{"compound": "ordered In0.2Al0.8P0.8Sb0.2", "space_group": "#160", "system": "uniaxial [11-20] strain of -3%", "method": "PET-OMat-S (machine-learned potential)", "lowest zone-centre optic mode frequency (negative when imaginary) [cm⁻¹]": 37.82}
{"compound": "Ag2Pd2MgBa", "space_group": "#164", "method": "r2SCAN-L", "volume [Å^3/atom]": 23}
{"compound": "Ta2Ti", "space_group": "#139", "method": "DFT-HSE06", "remark": "doubtful: it relaxed to a cell whose proportions differ from the given one's by over 8%", "DOS within ~0.2 eV of EF [states/eV per atom]": 1.349, "Fermi velocity averaged over the Fermi surface [10⁵ m/s]": 3.846}
{"compound": "CrHf2N", "space_group": "#71", "system": "at the lattice parameters of Hf2TiN", "method": "DFT-r2SCAN", "calculated energy band gap [eV]": 0.0}
{"compound": "InGeTe2", "space_group": "#166", "method": "DFT (LDA)", "DOS within ~0.2 eV of EF [states/eV per atom]": 0.421, "Fermi velocity averaged over the Fermi surface [10⁵ m/s]": 7.433}
{"compound": "dihafnium nitride", "space_group": "#141", "method": "DFT-PBEsol", "DOS within ~0.2 eV of EF [states/eV per atom]": 0.416, "direction-averaged ωp [eV]": 3.568, "free-carrier plasma energy in the c direction [eV]": 3.878, "direction-averaged resistivity scaling figure of merit (ρ0λ) [10⁻¹⁶ Ω m²]": 17.12, "resistivity–mean free path product in the basal plane [10⁻¹⁶ Ω m²]": 16.81, "out-of-plane (c-axis) ρλ product [10⁻¹⁶ Ω m²]": 17.76}
{"compound": "In2Al2P3As", "space_group": "P-4m2", "system": "+3% uniaxial strain along [110]", "method": "DFT-r2SCAN", "lowest zone-centre optic mode frequency (negative when imaginary) [cm⁻¹]": 54.20}
{"compound": "Ga4PN2Sb", "space_group": "#6", "method": "DFT-PBEsol", "remark": "doubtful: it relaxed to a cell whose proportions differ from the given one's by over 8%", "heat of formation [eV atom⁻¹]": -0.2}
{"compound": "ordered Mg0.5Cd0.5S", "space_group": "#160", "method": "DFT-r2SCAN", "heat of formation [eV atom⁻¹]": -1.2}
{"compound": "V2HfN", "space_group": "#129", "method": "MN12-L", "calculated energy band gap [eV]": 0.0}
{"compound": "Mo4Nb3", "space_group": "#160", "method": "DFT-HSE06", "DOS within ~0.2 eV of EF [states/eV per atom]": 0.428}
{"compound": "ordered Rb0.75Na0.25I", "space_group": "#65", "method": "SOGGA11-X", "calculated lowest direct bandgap [eV]": 6.029}